DFT results

- LaAg2Zn (space group #166): PET-OMat-S (machine-learned potential) lowest zone-center optical phonon frequency (negative if imaginary) 17.26 cm⁻¹
- Ag5Cu2 (space group #139): PET-MAD-S 1.6 (machine-learned potential) lowest zone-center optical phonon frequency (negative if imaginary) 52.87 cm⁻¹
- MgSb2F8 (space group #12): rVV10 lowest zone-center optical phonon frequency (negative if imaginary) 84.25 cm⁻¹
- CaIrO4 (space group #14): MACE-MPA-0 (machine-learned potential) lowest zone-center optical phonon frequency (negative if imaginary) -53.01 cm⁻¹
- Mn2Fe5Co (space group #107): PBEsol lowest zone-center optical phonon frequency (negative if imaginary) 204.4 cm⁻¹
- GaNbO4 (space group P2/c): PBEsol lowest zone-center optical phonon frequency (negative if imaginary) 134.8 cm⁻¹
- FeCo3 (space group #139): PBEsol lowest zone-center optical phonon frequency (negative if imaginary) 152.8 cm⁻¹
- MgCd4S5 (space group #160): MACE-MPA-0 (machine-learned potential) lowest zone-center optical phonon frequency (negative if imaginary) 27.50 cm⁻¹
- Mo5Se9Te (space group #8): MACE-MPA-0+D3(BJ) (machine-learned potential) lowest zone-center optical phonon frequency (negative if imaginary) 49.18 cm⁻¹
- Ba4SiCl4 (space group #12): PET-MAD-S 1.6+D3(BJ) (machine-learned potential) lowest zone-center optical phonon frequency (negative if imaginary) 42.01 cm⁻¹
- NaBeP (space group P4/nmm): PET-OMat-S (machine-learned potential) lowest zone-center optical phonon frequency (negative if imaginary) 149.3 cm⁻¹
- Sc4Pt3Ga (space group #166): PET-OMat-S (machine-learned potential) lowest zone-center optical phonon frequency (negative if imaginary) 26.46 cm⁻¹